gaseous MoH2F, name: fluorodihydridomolybdenum
functional: ωB97X-D3(BJ)
Mo(center)–H(ligand) distance: 1.701 Å
internuclear separation R(Mo–F): 1.855 Å
smallest F–Mo–H bond angle: 115 °
largest F–Mo–H bond angle: 116 °
H–Mo–H angle: 107 °

reactant complex of the gas-phase reaction MoH2Cp2 + Si(O)(OSiH3)2 → MoH(OSiH(OSiH3)2)Cp2, singlet; second reactant: a molecular model of a silanone, which is an Si=O; surface modeled: silica
functional: ωB97X-D3(BJ)
Mo–H distance (bond broken in the reaction): 1.69 Å
Mo-H MBO (bond broken on reaction): 0.65
Mo-O bond distance (bond that forms during the reaction): 3.47 Å
MBO(Mo–O) for the bond formed during the reaction: 0.03
Si-H bond distance (bond that forms during the reaction): 1.86 Å
MBO(Si–H) for the bond formed during the reaction: 0.24

the transition state of the gas-phase ligand exchange MoH2Cp2 + SiH2I2 → MoHCp2I + SiH3I, singlet path
functional: ωB97X-D3(BJ)
Mo···H separation in the bond undergoing cleavage: 2.21 Å
Mayer bond order of the breaking Mo–H bond: 0.19
Si···I separation in the bond undergoing cleavage: 2.94 Å
Mayer bond order of the breaking Si–I bond: 0.46
incipient Mo–I bond distance: 3.48 Å
Mayer bond index for the forming Mo-I bond: 0.30

the transition state of the gas-phase reaction MoH2Cp2 + HOSiH2OSiH2OH → MoH(OSiH2OSiH2OH)Cp2 + H2, singlet path; path: proton relay through the neighboring OH; second reactant: a molecular model of a pair of neighbouring silanols; surface modeled: silica
functional: ωB97X-D3(BJ)
Mo···H separation in the bond undergoing cleavage: 2.32 Å
Mayer bond order of the breaking Mo–H bond: 0.20
H-O distance (shorter breaking bond): 0.99 Å
H-O Mayer bond order (shorter breaking bond): 0.86
H-O distance (longer breaking bond): 1.76 Å
H-O Mayer bond order (longer breaking bond): 0.04

product complex of the gas-phase protolysis MoH2Cp2 + N2H4 → MoH(NH2NH)Cp2 + H2, 2S+1 = 1
functional: ωB97X-D3(BJ)
Mo–H distance (bond broken in the reaction): 4.40 Å
Mo-H MBO (bond broken on reaction): 0.00
H–N distance (bond broken in the reaction): 2.30 Å
H-N MBO (bond broken on reaction): 0.03
Mo-N bond distance (bond that forms during the reaction): 2.18 Å
MBO(Mo–N) for the bond formed during the reaction: 0.75

gaseous MoHCl4⁺, triplet, rearranged, cation of: tetrachlorohydridomolybdenum
functional: ωB97X-D3(BJ)
internuclear separation R(Mo–H): 2.941 Å
closest Mo-Cl distance: 2.180 Å

gas-phase silylation MoH2Cp2 + SiH2Cl2 → MoH(SiHCl2)Cp2 + H2
functional: ωB97X-D3(BJ)
Mo–H interatomic distance for the bond that reacts in the first reactant: 1.67 Å
MBO(Mo–H) for the reacting bond in the first reactant: 0.84
Hirshfeld stockholder charge of the first reactant's molybdenum atom: 0.35 e
H–Si bond length (reacting bond, second reactant): 1.47 Å
second-reactant Mayer bond order for the H–Si bond that undergoes reaction: 0.94